First-principles data

Formula & Theory & Lowest optical phonon at the zone centre (negative if imaginary) [cm⁻¹] \\
\hline
Cu3Au-type NaPb$_{3}$ & PBEsol & 52.54 \\